With PBE, we obtain for Ir₂Cu₃Ni₃ [P2/m, No. 10] (1 + 1 superlattice) a mean Ni–neighbor distance (12 nearest neighbors) of 2.591 Å and a mean Cu–neighbor distance (12 nearest neighbors) of 2.595 Å.